Formula & Space group & System & experiment & Method & Remark & Result \\
\hline
CaMo₂O₄ (100) & Fd3̄m, No. 227 & outermost layer half a layer of Mo, subsurface 2 O & - & r2SCAN+U & - & computed gap at face 1.28 eV \\
zinc monoxide & - & Sn_Zn-Va_O & - & HSE06 & Sn_Zn–v_O(+4) may not be converged & metastable transition level above valence band (+4/+3) 0.35 eV; metastable transition level below conduction band (+4/+3) 2.18 eV \\
H₁₄Mg₃Yb₄ (202̄1) & P6̄2m, No. 189 & outermost layer 3 H (out of 5 H), subsurface H, from the bulk band edges & - & r2SCAN & - & electron affinity 1.99 eV \\
Ruddlesden-Popper F₇K₃Zn₂ & - & Va_Zn defect, defect formation energy minimized over growth conditions & - & r2SCAN with HSE06 band edges & further charges may be stable & formation energy with Fermi level at valence band top (charge -1) 2.98 eV; formation energy with Fermi level at valence band top (charge -2) 5.26 eV \\
Ni3Cu & Pm-3m & dilute Se solute & - & r2SCAN & it replaces Cu & heat of solution at saturation 0.97 eV; change of volume 3.8 Å³ per solute atom \\
theta-aluminum(III) oxide & - & Ga_Al-N_O & - & HSE06 & - & binding energy (positive if they attract) (Fermi level at the valence band's top) -0.63 eV; binding energy (positive if they attract) (Fermi level at mid-gap) 0.31 eV; binding energy (positive if they attract) (Fermi level at the conduction band's bottom) 0.31 eV; binding energy (positive if they attract) (between neutral defects) 0.26 eV \\
CaFe2O4-type strontium scandate & - & Dy_Sr defect & - & HSE06 & further charges may be stable; 4f levels left out & transition level above valence band (+1/0) 5.12 eV; transition level below conduction band (+1/0) 0.04 eV \\
alpha-quartz silicon(IV) oxide & P3₂21, No. 154 & As_Si-Ga_Si & - & PBE0 & - & transition level above valence band (+1/0) 0.88 eV; transition level above valence band (0/-2) 5.89 eV \\
Cu₂Cd₀.₄Zn₀.₆GeTe₄ & I4̄2m, No. 121 & random solid solution & - & r2SCAN+rVV10 & - & mean nearest neighbour distances (Cd–Te) 2.81 Å; mean nearest neighbour distances (Zn–Te) 2.66 Å \\
CdCsHoTe₃ & Cmcm, No. 63 & Cs_Cd defect & - & HSE06 & 4f levels left out & transition level above valence band (+1/0) 0.54 eV; transition level below conduction band (+1/0) 1.65 eV \\
ordered Ga₀.₂₅Al₀.₇₅P & P4̄3m, No. 215 & P_Ga defect, defect formation energy minimized over growth conditions & - & r2SCAN with HSE06 band edges & - & formation energy with Fermi level at valence band top (charge +2) -0.67 eV; formation energy with Fermi level at valence band top (charge +1) 0.46 eV; formation energy with Fermi level at valence band top (charge 0) 2.00 eV; formation energy with Fermi level at valence band top (charge -1) 4.14 eV; formation energy with Fermi level at valence band top (charge -2) 6.78 eV \\
monoclinic hafnium(IV) oxide & - & S_O-Va_Hf & - & HSE06 & S_O–v_Hf can rearrange into a lower defect; the host may rearrange around v_Hf(-2) & binding energy (positive if they attract) (S_O(0) + v_Hf(-2) → S_O–v_Hf(-2)) 4.69 eV \\
olivine-type Ca₂Se₄Si & - & La_Ca defect, Wyckoff 4c, x = 0.23, y = 0.25, z = 0.48, in the chemical potential limit that most favors the defect & - & r2SCAN+rVV10 with HSE06 band edges & - & formation energy with Fermi level in mid gap 0.77 eV \\
SrHf4(AsO4)6 & R-3 & (0001) surface, ending in Hf over 3 O, from the bulk band edges & - & HSE06 & - & ionization potential 8.86 eV \\
Al₄MgO₇ (100) & C2/c, No. 15 & outermost layer O, subsurface Al, from the bulk band edges & - & r2SCAN & - & ionization potential 7.93 eV \\
BaY2O4 & Pnma & interstitial O, in the growth that favours it most & - & r2SCAN with HSE06 band edges & further charges may be stable & formation energy with Fermi level in mid gap 1.49 eV \\
Cd₂HgS₂Se (110) & Cmc2₁, No. 36 & outermost layer HgCdSeS, subsurface Cd₂S₂ & - & r2SCAN+rVV10 & - & tensile surface stress averaged over directions 0.3 N/m \\
Cu2HgSiSe3S & Cm & Mg on Cu's site, in the growth that favours it most & - & r2SCAN with HSE06 band edges & - & formation energy with Fermi level in mid gap 0.54 eV \\
C-type lutetium disilicate & - & P_Si defect, defect formation energy minimized over growth conditions & - & r2SCAN with HSE06 band edges & - & formation energy with Fermi level at valence band top (charge +1) -3.15 eV; formation energy with Fermi level at valence band top (charge -1) 7.42 eV \\
PbSb₂Te₄ & R3̄m, No. 166 & - & - & r2SCAN+rVV10 & - & exfoliation energy 19.7 meV/Å²; exfoliation energy 46 meV/atom; layer ionisation energy 5.23 eV \\
PrOBr & P4/nmm & interstitial Pr, in the growth that favours it most & - & r2SCAN+rVV10 with HSE06 band edges & - & formation energy with Fermi level in mid gap 4.12 eV \\
S₂SeZn₃ & Cc, No. 9 & Li_Zn defect, Wyckoff position 4a (0.02, 0.24, 0.5) & - & DD-RSH-CAM & further charges may be stable & transition level above valence band (+1/-1) 0.29 eV; transition level below conduction band (+1/-1) 3.36 eV \\
LaPt₅ (101̄1) & P6/mmm, No. 191 & outermost layer half a layer of Pt, subsurface Pt and LaPt₂ & - & r2SCAN & - & outer atoms move out from slab middle (Pt) -0.14 Å \\
4H-carborundum & P6₃mc, No. 186 & C_Si-Va_Si & - & HSE06 & C_Si–v_Si(+1) can rearrange into a lower defect; C_Si–v_Si can rearrange into a lower defect; v_Si can rearrange into a lower defect & binding energy (positive if they attract) (C_Si(0) + v_Si(0) + h⁺ → C_Si–v_Si(+1)) 0.81 eV \\
bixbyite yttrium sesquioxide (111) & - & outermost layer 3 O, subsurface 3 O and 3 O, from the bulk band edges & Y2O3 (Ia-3): electron affinity = 1.84 eV & HSE06 & - & electron affinity 1.22 eV \\
Na₃Se₄Si & P2₁/c, No. 14 & P_Se defect, 4e site, x = 0.48, y = 0.15, z = 0.22, in the growth limit that most favours the defect & - & r2SCAN+rVV10 with HSE06 band edges & - & formation energy with Fermi level at valence band top (charge +1) 1.47 eV; formation energy with Fermi level at valence band top (charge 0) 1.95 eV; formation energy with Fermi level at valence band top (charge -1) 3.47 eV \\
HoRuSi (101) & Pnma, No. 62 & outermost layer Ho, subsurface HoSi & - & r2SCAN & - & surface energy 1.33 J/m2 \\
LiSe₂Tb & R3̄m, No. 166 & Va_Li defect, defect formation energy minimized over growth conditions & - & r2SCAN with HSE06 band edges & further charges may be stable & formation energy with Fermi level in mid gap 0.13 eV \\
MgHg2CdS4 & I-42m & (110) surface, ending in Hg2S2 over MgCdS2, from the bulk band edges & - & HSE06 & - & electron affinity 5.06 eV \\
wurtzite indium monoarsenide & P6₃mc, No. 186 & Se_As defect, defect formation energy minimized over growth conditions & - & r2SCAN+rVV10 with HSE06 band edges & - & formation energy with Fermi level in mid gap -0.19 eV \\
CdGeSr (100) & Pnma, No. 62 & outermost layer Sr, subsurface Cd & - & r2SCAN & - & outer atoms move out from slab middle (Sr) -0.17 Å \\
gallium mononitride & - & Al_Ga-As_N & - & HSE06 & shallow levels aren't counted & highest stable charge 2 e; lowest stable charge 0 e \\